Simulation summary

LDA predicts that polar orthorhombic (Pca21) ZrO2 with La on 6.25% of the cation sites and Cl on 3.12% of the anion sites (stress-free, one quasi-random Zr30La2O62Cl2 cell) (remark: not checked against measurements) has a B_H of 196 GPa and a polycrystalline shear modulus in the Hill approximation of 98 GPa.